Calculations on a palladium-on-copper substitution (site 3 of 3) in Cu2C3S3 in P-1 (site fraction 1/8) with HSE (remark: doubtful: it relaxed to a cell whose proportions differ from the given one's by over 8%) yield a density of states N(E) averaged over approximately E_F ± 0.4 eV of 0.157 states/eV per atom.
Calculations on Mo3Ti5N4 in Pmm2 with HSE yield a density of states N(E) averaged over approximately E_F ± 0.4 eV of 0.442 states/eV per atom.